Calculated properties

compound & space group & system & method & remark & defect formation energy [eV] \\
\hline
TiNi₅As & P4/mmm & neutral As on the Ni site (10-fold site), vs. pure elements, 28 atoms/cell & N12 & doubtful: it includes the strain energy of another functional's geometry & 0.99 \\
Zr₂TaSe₆ & - & neutral Ta on the Zr site in a sheet, vs. pure elements, 36 atoms/cell & r²SCAN+SOC & doubtful: it includes the strain energy of another functional's geometry & 2.06 \\